DFT results

Sc₅InSb₂Te₄ [P1, No. 1]
functional: r²SCAN
computed band-gap energy: 0.00 eV

Mn2ZrWO8 [Cmmm], (010) surface, 10.5 Å film
functional: HSEsol
remark: not the ground state
magnetic moment: 0.67 μB per atom

Mg2CdZnTe4 [R3m], neutral Te-on-Cd antisite, 32-atom cell, from the pure elements
functional: r²SCAN+SOC
remark: doubtful: it includes the strain energy of another functional's geometry
formation energy E_f: 2.65 eV

Y₆In₂CO [Fm3̄m, No. 225], B incorporated on the O sublattice, 1 in 4
functional: GGA-PBEsol
average DOS within approximately ±0.4 eV of the Fermi level: 0.377 states/eV per atom

La₃Co₂Ga₃ [C2/m, No. 12], (010)-oriented surface, 6.5 Å film
functional: GGA-PBEsol
work function φ: 3.41 eV

AuAg₄ [I4/m, No. 87]
functional: PET-MAD-S 1.6 (machine-learned potential)
V/N: 17.5 A^3/atom

rock-salt HfC [Fm-3m], Li substituting for Hf, 1 in 16
functional: SevenNet-0 (machine-learned potential)
ΔE_sub: 4.47 eV

Y3ZnAl2 [P4/mmm], neutral Zn vacancy, 24-atom cell, from the pure elements
functional: GGA-PBEsol
formation energy E_f: 1.37 eV

FePt₄ [I4/m, No. 87], (100)-oriented surface, 6.1 Å film
functional: GGA-PBEsol
work function φ: 5.21 eV

Ga7As5Sb2 [R3m]
functional: GGA-PBEsol
C33: 127.3 GPa
C44: 33.62 GPa
Poisson's ratio (Hill): 0.255
empirically estimated Vickers hardness: 5.512 GPa

Ti₂MoNi [Fm3̄m, No. 225]
functional: PET-OMat-S (machine-learned potential)
V/N: 14.5 A^3/atom

Co₃Ag₂Cu₂ [I4mm, No. 107]
functional: BLYP
magnetic moment: 0.66 μB per atom

WMo2Se2Te4 [P-6m2], V substituting for W, 1 in 4
functional: r²SCAN+rVV10
lattice parameter a: 3.460 Å
length of lattice vector c: 21.36 Å
doped-site bond distance d_avg, averaged over the 6 nearest neighbours: 2.525 Å
relative change in volume per atom: -0.294 %

In₃Al₂P₃Sb₂ [Cm, No. 8], (010)-oriented surface, 8.4 Å film
functional: vdW-DF2
ionization energy: 5.43 eV

h-YInO₃, Tl incorporated on the In sublattice, 1 in 6
functional: HSE
remark: doubtful: it includes the strain energy of another functional's geometry
ΔE_sub: 2.59 eV

triclinic CuWO4 [P-1], (110) surface, 3.4 Å film
functional: HSE
remark: not the ground state
magnetic moment: 0.17 μB per atom

RuCo₃Si₄ [P4/mmm, No. 123], neutral vacancy on the Co sublattice (site 1 of 2), 32-atom cell
functional: GGA-PBEsol
average DOS within approximately ±0.4 eV of the Fermi level: 0.636 states/eV per atom
electron spin polarization in an energy window around E_F: -0.83 %
total magnetization of the cell: 0.642 Bohr magnetons
maximum site-projected spin moment: 0.126 Bohr magnetons

rutile SnO₂ [P4₂/mnm, No. 136], Ru incorporated on the Sn sublattice, 1 in 8
functional: GGA-PBEsol
total magnetization of the cell: 2 Bohr magnetons
maximum site-projected spin moment: 1.202 Bohr magnetons

Cu4Al3 [R3m], (11-20) surface, 4.1 Å film
functional: HSE
remark: doubtful
average DOS within approximately ±0.2 eV of the Fermi level: 0.275 states/eV per atom

SrBiAs [C2/c, No. 15], Ba incorporated on the Sr sublattice, 1 in 10
functional: r²SCAN
remark: doubtful: the cells may differ in a second way, such as a distortion that only some of them made, so their differences needn't come from the stated change
ΔE_sub: -0.22 eV

InGaF6 [R-3], (11-20) surface, 5.2 Å film
functional: GAM
CBM depth below vacuum: 5.71 eV

GaAl2P3 [P31m], (10-10) surface, 17.3 Å film
functional: r²SCAN+D3(BJ)-ATM
ionization energy: 5.78 eV

Mo₃Pt₂Cu₃ [P4̄m2, No. 115], neutral vacancy on the Cu sublattice (next to 4 Cu, 4 Mo and 4 Pt), 32-atom cell, from the pure elements
functional: PET-OMAD-S (machine-learned potential)
formation energy E_f: 1.40 eV

HfZr₃Sb₂As₂ [P3m1, No. 156], Ge incorporated on the As sublattice (next to 6 Zr), 1 in 8
functional: r²SCAN+SOC
average DOS within approximately ±0.4 eV of the Fermi level: 0.341 states/eV per atom

2Ha-TaSe₂, Sb incorporated on the Se sublattice, 6.25% Sb
functional: DFT-LDA
remark: doubtful: the cells may differ in a second way, such as a distortion that only some of them made, so their differences needn't come from the stated change
average DOS within approximately ±0.4 eV of the Fermi level: 0.690 states/eV per atom

CaZn₂Al₂ [I4/mmm, No. 139], (100)-oriented surface, 8.2 Å film
functional: HISS
computed band-gap energy: 0.00 eV

Cd5ZnSe5Te [P3], Cl substituting for Se (site 2 of 3), 1 in 15
functional: r²SCAN
lattice parameter a: 7.541 Å
length of lattice vector c: 7.083 Å
doped-site bond distance d_avg, averaged over the 4 nearest neighbours: 2.799 Å
relative change in volume per atom: 1.297 %

Y₂VPO₈ [I4̄m2, No. 119], N incorporated on the P sublattice, 1 in 4
functional: HSE
remark: doubtful: it includes the strain energy of another functional's geometry
ΔE_sub: 10.59 eV

VW₅Mo₆ [Immm, No. 71], (001)-oriented surface, 13.3 Å film
functional: r²SCAN+SOC
remark: doubtful: it includes the strain energy of another functional's geometry
surface energy: 3.24 J/m^2

RhCoZnAl [F-43m], (110) surface, 4.1 Å film
functional: HSE
computed band-gap energy: 0.00 eV

Y₃PdZn₃Si₂ [P6̄2m, No. 189]
functional: r²SCAN+SOC
formation energy: -0.76 eV atom⁻¹

Ti5C4N [R-3m], P substituting for C (site 2 of 2), 1 in 16
functional: GGA-PBEsol
average DOS within approximately ±0.4 eV of the Fermi level: 0.261 states/eV per atom